Simulation summary

crystal; symmetry; theory; remark; result
AsP₃; Pm; r2SCAN+rVV10; -; "calculated monolayer bandgap E_g 2.02 eV; calculated monolayer direct band gap 2.14 eV"
PdSnS4; P2/m; HSE06 hybrid DFT; -; calculated monolayer bandgap E_g 1.66 eV
Cu₂WS₄ (copper tungsten sulfide); I4̄2m; HSE06 hybrid DFT; -; calculated monolayer bandgap E_g 2.53 eV
Bi2Se3; Pnma; r2SCAN+rVV10; -; "calculated monolayer bandgap E_g 1.48 eV; calculated monolayer direct band gap 1.53 eV; calculated single-layer band gap including spin-orbit interaction 0.89 eV"
Nb(HPO₃)₂; P1̄; HSE06 hybrid DFT; -; calculated monolayer bandgap E_g 2.02 eV
MoTe2; P63mc; HSE06 hybrid DFT; -; calculated monolayer bandgap E_g 1.51 eV
TaO₂At; Cmcm; HSE06 hybrid DFT; -; calculated monolayer bandgap E_g 0.91 eV
ErAgP₂Se₆; P3̄1c; HSE06 hybrid DFT; 4f levels left out; calculated monolayer bandgap E_g 2.63 eV